B3LYP-D4/C-PCM with no outer waters predicts that aqueous [RuO3(OH)(H2O)]⁻ (trigonal bipyramidal, triplet) has a ruthenium–oxo bond distance of 1.746 Å, a Ru–OH bond length of 1.966 Å and a Ru–OH₂ distance of 2.252 Å.
detailed balance with unit sticking on rev-vdW-DF2 predicts that C₆H₆(ads) on Cu(111) (remark: this method missed its lab check on binding energies) has a log10(k_d/s⁻¹) for desorption at 200 °C of 9.5, a log10(k_d/s⁻¹) for desorption at 300 °C of 10.4 and a log10(k_d/s⁻¹) for desorption at 400 °C of 11.0.
PBE0-D3(BJ) gives the gas-phase reaction Rh(dmap)3 + NH3 → Rh(NH2)(dmap)2 + Hdmap (dmap: 1-dimethylamino-2-propoxo) a modulus of the imaginary harmonic frequency of the transition structure of 612 cm-1, a r‡(N···H), breaking of 1.432 Å, a r‡(Rh···O), breaking of 2.138 Å, an O···H separation in the TS structure for the nascent bond of 1.109 Å and a Rh···N separation in the TS structure for the nascent bond of 2.071 Å.
LAK ΔSCF on r2SCAN geometries predicts that a Zn atom (neighbours O at 1.89, 1.97, 1.97 and 2.05 Å; nearest metal Zn at 2.77 Å) in low-density amorphous InGaZnO₄ (5.24 g/cm³) (defect-free, quenched sample 1) (remark: not checked against measurements; a learned potential made the glass) has a zinc 2p core-level binding energy minus its mean value in the film without defects of 0.12 eV.
r2SCAN-D4//ωB97X-D3(BJ) gives the gas-phase dissociative ionization e⁻ + Al(SiMe3)Cl → Al(SiMe3) + Cl⁺ + 2 e⁻ (remark: not checked against measurements) a 0 K thermochemical limit for the reaction of 17.40 eV.
LC-ωPBE predicts that an undercoordinated C atom with three Si neighbours near the interface of 4H-SiC/SiO₂ on the polar faces of the 4H-SiC (0.8 Å into the 4H-SiC from interface 2, the C face, (000-1), of 4H-SiC against SiO2, total charge 0, reaction: among the atoms of C• + HCl, a step that breaks Cl-H and forms Si-Cl and O-H) (remark: one path at one site in one model; not checked against measurements) has an energy of the reaction-path starting point relative to the neutral dangling bond and HCl at infinite separation of 0.34 eV, a final-state energy relative to the isolated neutral dangling bond and gas-phase HCl of 1.63 eV and a ΔE(∞), reactants and products each at infinite separation of 2.83 eV.
rev-vdW-DF2//r2SCAN+rVV10 predicts that the reaction H2S(g) → SH* + H* (dissociative adsorption) at two atoms of one trimer (bare As and bare As) on InAs(111)B-2×2 free of foreign adsorbates (1.92 nm² cell) (remark: not checked against measurements) has a ΔE_ads before reaction (negative if bound) of -0.21 eV.
rev-vdW-DF2//r2SCAN+rVV10 gives the reaction OH* + toluidine → C7H8N* + H2O (toluidine = p-toluidine) on amorphous HfO2 with 6.7 OH per nm² (1.19 nm² cell) (remark: not checked against measurements; one patch of a glass that a learned potential made) a reaction energy before product desorption, relative to the separated reactants of -0.24 eV, a reaction energy from the separated reactants to the separated products of 0.61 eV, a reaction energy from the separated reactants to the separated products, with the surface annealed of 0.32 eV and a by-product desorption energy of 0.85 eV.
one-shot HSE06 on r2SCAN+rVV10 orbitals and geometries gives a freestanding ZrO₂ membrane with (111) faces and 5 cation layers, derived from the polar oIII polymorph (Pca2_1) (polar axis c, 1×2 cell, with 3 × (F⁻ added on the positive face and O replaced by F on the negative face) per 92 Å² cell) (remark: not checked against measurements; the k-mesh can miss a band edge) an electron affinity χ of the positively poled surface, referenced to the bulk conduction band minimum of 2.24 eV and a bulk-referenced electron affinity (negative polarization face) of 1.86 eV.
DD-PBE0 on HSE06 geometries gives a vacancy of Ga in zinc-blende GaP (space group F-43m) (charge 0, spin 3/2, about Td symmetry, nucleus: Ga with 4 P at 2.36 to 2.37 Å, 5.98 Å from the atom with the most spin, mean of 12 alike) (remark: the isotropic part lacks core polarization) a ⁶⁹Ga isotropic hyperfine coupling of 1.99 MHz and a ⁶⁹Ga anisotropic hyperfine parameter b (A∥ = a + 2b) of 0.70 MHz.
ωB97M-V/SMD//B3LYP-D4 gives the aqueous cleavage of the Sn-O bond of Sn(OH)3-OGa(OH)2(H2O) (a cluster model of an oxide of In, Ga, Zn or Sn, such as IGZO or ITO) by HF with H3O⁺ (3 further explicit waters, etchant at 1 mol/L, its parts already together, a path on which the metal first binds the new group) (remark: this method missed its lab check; includes the metal's uptake of water; the metal may hold too few waters; forms with a further bridge, which can be much lower, were left out) an E_el(reactant complex) − E_el(separated reactants) of -170.2 kJ mol⁻¹, a relative electronic energy of TS1 (Sn–F bond forming, separated reactants = 0) of -148.9 kJ mol⁻¹, an electronic energy of the first intermediate (bond intact, new non-water ligand on the metal) relative to the separated reactants of -203.8 kJ mol⁻¹, an electronic energy of TS2 (2 H transfers) relative to the separated reactants of -148.2 kJ mol⁻¹, an electronic energy change from separated reactants to the second intermediate, in which the metal has gained a ligand other than water and the bond is still intact of -152.7 kJ mol⁻¹ and an E_elec(TS3, Sn–O cleavage) − ΣE_elec(isolated reactants) of -145.2 kJ mol⁻¹.
PBEsol ΔSCF on r2SCAN+rVV10 geometries predicts that a C atom (bonded to 2 H, O and C; one of 4 alike) of intact adsorbed Hf(OEt)4 on (101)-oriented α-cristobalite SiO₂ with a single-silanol surface concentration of 4.9 × 10¹⁴ cm⁻² (coverage 0.61 per nm²) (remark: not checked against measurements; at best metastable, as a reacted form is lower) has a core-level C 1s binding-energy shift (relative to C bonded to 2 H, O and C in gaseous Hf(OEt)4) of -0.47 eV.
harmonic transition-state theory on rev-vdW-DF2 gives the reaction CH3O* → HCHO* + H* on Rh(111) (remark: this method missed its lab check on barriers) a decadic logarithm of the forward rate coefficient in s⁻¹ at 200 °C of 7.9, a decadic logarithm of the forward rate coefficient in s⁻¹ at 300 °C of 8.7, a decadic logarithm of the forward rate coefficient in s⁻¹ at 400 °C of 9.3 and a log10 of the reverse rate constant in s⁻¹ at 300 °C, per site at unit coverages of 6.9.
DFT (r2SCAN) gives polar orthorhombic HfO₂ (space group 29) with cation-site Gd at 6.25% and compensating O vacancies on 1.56% of the O sublattice ((001) film at -3% biaxial strain, one quasi-random Hf30Gd2O63 cell) (remark: not checked against measurements) a mean static relative permittivity at constant strain of 20.1, a low-frequency dielectric constant along the growth direction at constant strain of 22.3, a ⟨ε_∞⟩ of 4.70, an ε_11^S (static, a = long axis) of 17.5, an ε_22^S (static) of 20.4 and a static dielectric constant along the polar c axis at fixed strain of 22.3.
HSE06-D3(BJ)//r2SCAN+rVV10 gives the reaction O-[C3H9Si]* + HfCl4 → O-HfCl3* + [C3H9Si]Cl at a full inhibitor layer of (dimethylamino)trimethylsilane (bound by SiMe3(NMe2) + H* → SiC3H9* + C2H7N; 2.0 per nm²) on β-Si3N4(0001) with 6.0 OH and 6.0 NH per nm² (1.50 nm² cell) (remark: not checked against measurements; the slab has a lower form) an apparent barrier (transition state vs. separated reactants) of 1.34 eV, an activation energy E_a referenced to the adsorbed state of 1.79 eV, a reaction energy before product desorption, relative to the separated reactants of 0.34 eV and a reaction energy from the separated reactants to the separated products of 0.64 eV.
rev-vdW-DF2 gives RuH₂(PF₃)/RuAl(100) (Al-terminated, Al precoverage 7.4 nm⁻²) (1.07 nm² cell) (remark: this method missed its lab check on clean surfaces) an E_f (vs. Ru(s), HF(g), PH₃(g), H₂(g)) of -4.11 eV and a change in E_ads with respect to the pristine surface (positive = less strongly bound) of -0.72 eV.
PW6B95-D3(BJ)//ωB97X-D3(BJ) predicts that the InCl₂ + CH₃Cl abstraction channel of the gas-phase InCl₃ + CH₃ reaction (remark: the same calculation in ωB97M-V missed its lab check on activation energies) has a 298 K activation enthalpy for the doublet channel measured from the separated-reactant asymptote of 36.6 kJ mol⁻¹.
DFT (r2SCAN) predicts that a Zn atom (bonded to 4 O; 2.98 Å from the defect) at an O vacancy holding one H (charge +1; as H on metal; the missing O was bonded to 1 In, 1 Ga and 2 Zn; nearest metals Ga at 1.7 Å, In at 2.2 Å, Zn at 2.9 Å, Zn at 3.0 Å and Zn at 3.0 Å) in amorphous multicomponent oxide with In, Ga and Zn cations in a mole ratio of 3:1:2 (remark: not checked against measurements; a learned potential made the glass; includes a lasting rearrangement of the glass; without the cell's charged background, about 0.2 eV higher per unit of positive charge; with the core hole its sign may differ) has an initial-state chemical shift of the Zn 1s binding energy from its mean in the defect-free film of 0.11 eV and an initial-state Zn 1s core-level binding energy shift relative to the same atom in the defect-free structure of 0.18 eV.
ωB97M-V//ωB97X-D3(BJ) gives the gas-phase dissociation V(NEtMe)⁻ → V + NEtMe⁻ (remark: not checked against measurements; a ground state's spin is unsure) a ΔE_diss(0 K) of 2.84 eV.
RPBE//r2SCAN+rVV10 gives the reaction O(surface) + 2 HF(g) → 2 F(surface) + H2O(g) on initially bare rutile TiO2(110), after replacing 3.5 O per nm² by 2 F each (1.15 nm² cell) (remark: not checked against measurements; sensitive to the slab's thickness) an average reaction energy from zero to this coverage of -1.18 eV and an average reaction energy from 2.6 per nm² to this coverage of -0.87 eV.
scalar-relativistic r2SCAN predicts that an isolated S⁰–Os⁰ atom pair (lowest electronic state found, classical scattering by the repulsive part of the potential, by centre-of-mass energy) (remark: not checked against measurements) has a σ_m at 100 eV of 3.95 Å², a σ_m at 300 eV of 2.52 Å², a σ_m at 1000 eV of 1.36 Å² and a σ_m at 3000 eV of 0.697 Å².
DFT (r2SCAN) predicts that an O vacancy (charge +1; the missing O was bonded to 1 In, 1 Ga and 1 Zn; nearest metals In at 1.9 Å, Zn at 2.0 Å, Ga at 2.6 Å, Ga at 3.7 Å and Ga at 3.9 Å) in amorphous multicomponent oxide with In, Ga and Zn cations in a mole ratio of 1:2:1 (remark: not checked against measurements; a learned potential made the glass; this form is never the stable one in HSE06) has a second-moment width √M_2 of the full In, Ga and H ESR hyperfine envelope of 580.2 mT, an rms width of the whole ESR spectrum from In, Ga and H hyperfine coupling with the dominant nucleus omitted of 2.7 mT and a spin delocalization (participation ratio, fraction of the ~170-atom cell) of 0.025.
B2GP-PLYP-D3(BJ)//ωB97X-D3(BJ) predicts that the gas-phase electron-impact dissociative ionization WOCl₄(C₂H₄) + e⁻ → O⁺ + WCl₄(C₂H₄) + 2e⁻ (remark: not checked against measurements; a ground state's spin is unsure) has a 0 K thermochemical limit for the reaction of 19.62 eV.
hybrid DFT (HSE06) predicts that O vacancy in amorphous In–Zn–O with a cation ratio In:Zn of 1:2 (156-atom sample no. 5, Fermi level at the conduction band minimum, against ½O2) (remark: a learned potential made the glass; not checked against measurements) has a ΔE_f of the most stable configuration among the sites, q = +2 of 2.01 eV and a ΔE_f of the most stable configuration among the sites, q = 0 of 2.31 eV.
DFT (r2SCAN) gives a Zn atom (neighbours O at 2.01, 2.03 and 2.15 Å; nearest metal Zn at 2.90 Å; 1.8 Å from the defect) with the most spin in its sphere at an O vacancy (charge +1; the missing O was bonded to 4 Zn; nearest metals Zn at 1.8 Å, Zn at 2.4 Å, Zn at 2.5 Å, Zn at 2.5 Å and Ga at 3.2 Å) in amorphous Ga-Zn mixed oxide with a molar Ga-to-Zn ratio of 1:2 (remark: not checked against measurements; a learned potential made the glass; the isotropic part lacks core polarization; this form is never the stable one in HSE06) a Fermi contact term a_iso for ⁶⁷Zn of 544 MHz, a smallest-magnitude principal value of the ⁶⁷Zn hyperfine tensor of 535 MHz, an intermediate-magnitude principal value of the ⁶⁷Zn hyperfine tensor of 536 MHz and a principal ⁶⁷Zn HFCC (largest in magnitude) of 561 MHz.
DD-RSH-CAM + a hydrogenic model with r2SCAN's band mass predicts that a Ga-for-Zn substitution in ZnO (remark: the host's gap may be too wide; this method missed its lab check) has a (1+/0) CTL above the VBM of 3.91 eV and a (1+/0) CTL below the CBM of 0.03 eV. Experimentally, ZnO (P63mc) has a defect level below the conduction band of 50 meV (for Ga, donor, Zn site, approximate). Experimentally, ZnO (wurtzite, P63mc) has a defect level below the conduction band of 54.5 meV (for Ga, donor, Zn site).
LAK gives orthorhombic PtSi (space group Pnma, No. 62) (remark: not checked against measurements; the lattice has imaginary phonons at 295 K in one or more functionals) an areal ballistic conductance for transport normal to the (111) plane of 0.450 ×10¹⁵ S/m² and a mean ballistic G/A, averaged over all planes of 0.443 ×10¹⁵ S/m².
DFT-PBEsol predicts that a rutile TiO₂ supercell (8 formula units) with 2 Ta substituting for Ti and 2 N for O (lowest arrangement found, stress-free, space group P1, the ideal rutile cell's axes a ≤ b) (remark: the same calculation in PBEsol on the r2SCAN+rVV10 structure missed its lab check) has an a-axis high-frequency permittivity ε_∞ of 7.47, a high-frequency dielectric constant along b of 7.49 and a clamped-ion dielectric constant in the c direction of 8.89.
transition-state theory on optB88-vdW//r2SCAN+rVV10 predicts that the reaction Mo(CO)6 → Mo(CO)5* + CO* at a full inhibitor layer of octylphosphonic acid (bound by OctPO3H2 → PC8H18O3* + ½ H2; 5.4 per nm²) on bare W(110) (1.48 nm² cell, gas at 10 Pa) (remark: not checked against measurements; from a constrained structure, not a true saddle; the inhibitors move aside, over an unknown barrier; with estimated vibrations) has a lg(k/s⁻¹) for the reaction starting from the adsorbed state, 250 °C of -81.7.
LAK on r2SCAN geometries gives an O atom (bonded to 1 In, 1 Ga and 1 Zn; 2.45 Å from the defect) at an O vacancy holding two H (charge 0; as two H on metals; the missing O was bonded to 1 In, 1 Ga and 2 Zn; nearest metals In at 1.9 Å, Ga at 2.0 Å, Zn at 2.1 Å, Zn at 2.2 Å and Zn at 3.6 Å) in amorphous multicomponent oxide with In, Ga and Zn cations in a mole ratio of 2:1:1 (remark: such values missed their lab check; a learned potential made the glass) a C_Q (e²qQ/h) of ¹⁷O of 3.60 MHz.
r2SCAN with semicore states predicts that an O atom (bonded to 1 Ga and 2 Zn at 1.82 to 1.97 Å) in amorphous multicomponent oxide with In, Ga and Zn cations in a mole ratio of 2:2:1 (defect-free, quenched sample 6) (remark: such values missed their lab check; a learned potential made the glass) has a C_Q (e²qQ/h) of ¹⁷O of 4.42 MHz.
r2SCAN + a Boltzmann size-effect model predicts that AuCu3-type YIn₃ (space group Pm3̄m, No. 221) ((110) top surface, current in that plane and perpendicular to [001], single crystal with fully diffuse surfaces) (remark: not checked against measurements; its bulk resistivity comes from a calculation that missed its lab check) has a ρ_film (5 nm, 295 K) of 23.2 micro-ohm cm, a ρ_film (10 nm, 295 K) of 18.4 micro-ohm cm and a ρ_film (20 nm, 295 K) of 15.8 micro-ohm cm.